harmonic transition-state theory on optB88-vdW//rev-vdW-DF2 predicts that Ir(acac)3(ads) + H(ads) → Ir(acac)2(ads) + Hacac(ads) on Ir(100) (Hacac: acetylacetone (enol), acac: acetylacetonate) (remark: the same calculation in rev-vdW-DF2 missed its lab check on barriers; only an estimate, as no saddle converged) has a log₁₀(k1/s⁻¹), forward step, per site with θ = 1 for each adsorbed reactant, T = 200 °C of -11.0, a log₁₀(k1/s⁻¹), forward step, per site with θ = 1 for each adsorbed reactant, T = 300 °C of -6.6, a log₁₀(k1/s⁻¹), forward step, per site with θ = 1 for each adsorbed reactant, T = 400 °C of -3.6 and a common logarithm of the rate constant of the back reaction in s⁻¹ per site, at 300 °C and unit coverages of -22.8. harmonic transition-state theory on RPBE//rev-vdW-DF2 gives the reaction Pt(CH2CHCH2)2* → Pt(CH2CHCH2)(CH2CHCH)* + H* on Pt(111) a log₁₀ of the forward rate constant kf (s⁻¹) at 200 °C of 4.5, a log₁₀ of the forward rate constant kf (s⁻¹) at 300 °C of 6.1, a log₁₀ of the forward rate constant kf (s⁻¹) at 400 °C of 7.2, a common logarithm of the rate constant of the back reaction in s⁻¹ per site, at 300 °C and unit coverages of 5.4 and a log10 γ at 300 °C, γ = reaction probability per gas-surface collision of -2.5. harmonic transition-state theory on rev-vdW-DF2 predicts that the reaction Mo(cyclo[CCHCHCHCH])* → Mo* + cyclo[CCHCHCHCH]* on Mo/N-terminated β-Mo2N(001) (remark: this method missed its lab check on barriers; DFT didn't follow the whole path) has a log₁₀ of the forward rate constant kf (s⁻¹) at 200 °C of -2.6, a log₁₀ of the forward rate constant kf (s⁻¹) at 300 °C of 0.3, a log₁₀ of the forward rate constant kf (s⁻¹) at 400 °C of 2.3 and a common logarithm of the rate constant of the back reaction in s⁻¹ per site, at 300 °C and unit coverages of 4.6. harmonic transition-state theory on rev-vdW-DF2 gives adsorbed SiH₂Cl₂ → adsorbed SiH₂Cl + adsorbed Cl on Co/Si-terminated CoSi(100) bearing 3.2 Me-amd ligands per nm² (1.56 nm² cell, Me-amd: N,N'-dimethylacetamidinate) (remark: this method missed its lab check on clean surfaces' barriers; it may split as it lands; the layer has a lower arrangement that the search missed) a log₁₀ of the forward rate constant kf (s⁻¹) at 200 °C of 6.7, a log₁₀ of the forward rate constant kf (s⁻¹) at 300 °C of 7.4 and a log₁₀ of the forward rate constant kf (s⁻¹) at 400 °C of 7.9. harmonic transition-state theory on r2SCAN+rVV10//rev-vdW-DF2 gives the ALD surface step CH₃OH* + O* → CH₃O* + OH* on Ru(0001) with 9.8 nm⁻² of preadsorbed O (surface cell area 1.02 nm²) (remark: the same calculation in rev-vdW-DF2 missed its lab check on clean surfaces' barriers) a log₁₀(k1/s⁻¹), forward step, per site with θ = 1 for each adsorbed reactant, T = 200 °C of 9.8, a log₁₀(k1/s⁻¹), forward step, per site with θ = 1 for each adsorbed reactant, T = 300 °C of 10.3, a log₁₀(k1/s⁻¹), forward step, per site with θ = 1 for each adsorbed reactant, T = 400 °C of 10.7 and a common logarithm of the rate constant of the back reaction in s⁻¹ per site, at 300 °C and unit coverages of 11.8. harmonic transition-state theory on RPBE//rev-vdW-DF2 gives the reaction Rh(acac)(cod)* → Rh(cyclo[CH2CH2CHCHCH2CHCHCH])(acac)* + H* on Rh(211) precovered with 7.9 O per nm² (1.78 nm² cell, acac: acetylacetonate, cod: 1,5-cyclooctadiene) (remark: the surface itself rearranges; the barrier may be too high, as the path starts above the reactants' lowest state; may be too fast, as any rise to the separated fragments isn't counted; the reactant is unbound in this method, so this means little) a log₁₀ of the forward rate constant kf (s⁻¹) at 200 °C of -0.9, a log₁₀ of the forward rate constant kf (s⁻¹) at 300 °C of 1.5 and a log₁₀ of the forward rate constant kf (s⁻¹) at 400 °C of 3.2. harmonic transition-state theory on r2SCAN+rVV10//rev-vdW-DF2 predicts that the reaction MoO2Br2* → MoOBr2* + O* on Mo(321) precovered with 5.4 Al per nm² (1.11 nm² cell) (remark: the same calculation in rev-vdW-DF2 missed its lab check on clean surfaces' barriers; it may split as it lands; may be too fast, as any rise to the separated fragments isn't counted) has a log₁₀ of the forward rate constant kf (s⁻¹) at 200 °C of 8.5, a log₁₀ of the forward rate constant kf (s⁻¹) at 300 °C of 9.3 and a log₁₀ of the forward rate constant kf (s⁻¹) at 400 °C of 9.9. harmonic transition-state theory on r2SCAN+rVV10//rev-vdW-DF2 gives SiBr₂I(ads) → SiBrI(ads) + Br(ads) on C54-TiSi₂(131) (Si/Ti termination, a < b < c) (remark: the same calculation in rev-vdW-DF2 missed its lab check on barriers) a log₁₀ of the forward rate constant kf (s⁻¹) at 200 °C of 10.7, a log₁₀ of the forward rate constant kf (s⁻¹) at 300 °C of 11.0 and a log₁₀ of the forward rate constant kf (s⁻¹) at 400 °C of 11.3. harmonic transition-state theory on rev-vdW-DF2 predicts that the reaction CHNHC* → CHNC* + H* on Co/Si-terminated CoSi2(110) (remark: this method missed its lab check on barriers) has a log₁₀ of the forward rate constant kf (s⁻¹) at 200 °C of 8.1, a log₁₀ of the forward rate constant kf (s⁻¹) at 300 °C of 9.0, a log₁₀ of the forward rate constant kf (s⁻¹) at 400 °C of 9.7 and a common logarithm of the rate constant of the back reaction in s⁻¹ per site, at 300 °C and unit coverages of 9.7. harmonic transition-state theory on optB88-vdW//rev-vdW-DF2 gives the reaction Ni(acac)2* → Ni(acac)* + acac* on Ni/Si-terminated NiSi(111) precovered with 2.6 H per nm² (1.54 nm² cell, acac: acetylacetonate) (remark: the same calculation in rev-vdW-DF2 missed its lab check on clean surfaces' barriers; the layer rearranges into a higher form than its reference, and a lower one may exist; the path may rise further; only an estimate, as no saddle converged; may be too fast, as any rise to the separated fragments isn't counted; DFT didn't follow the whole path) a log₁₀ of the forward rate constant kf (s⁻¹) at 200 °C of 4.1, a log₁₀ of the forward rate constant kf (s⁻¹) at 300 °C of 5.4, a log₁₀ of the forward rate constant kf (s⁻¹) at 400 °C of 6.3 and a decadic logarithm of the reactive sticking coefficient at 300 °C in the absence of blocking by the layer of 0.0. harmonic transition-state theory on r2SCAN+rVV10//rev-vdW-DF2 gives the reaction Ni(CH3)Cl* → NiCl* + CH3* on Ni(111) (remark: the same calculation in rev-vdW-DF2 missed its lab check on barriers) a log₁₀ of the forward rate constant kf (s⁻¹) at 200 °C of 9.0, a log₁₀ of the forward rate constant kf (s⁻¹) at 300 °C of 9.6, a log₁₀ of the forward rate constant kf (s⁻¹) at 400 °C of 10.1 and a common logarithm of the rate constant of the back reaction in s⁻¹ per site, at 300 °C and unit coverages of 10.2. harmonic transition-state theory on RPBE//rev-vdW-DF2 predicts that CCCC(CF₂)O* → CCCC(CF)O* + F* on Al/Cu-terminated θ-CuAl₂(101) (remark: the surface itself rearranges) has a log₁₀ of the forward rate constant kf (s⁻¹) at 200 °C of 5.7, a log₁₀ of the forward rate constant kf (s⁻¹) at 300 °C of 6.8, a log₁₀ of the forward rate constant kf (s⁻¹) at 400 °C of 7.6 and a common logarithm of the rate constant of the back reaction in s⁻¹ per site, at 300 °C and unit coverages of -2.1.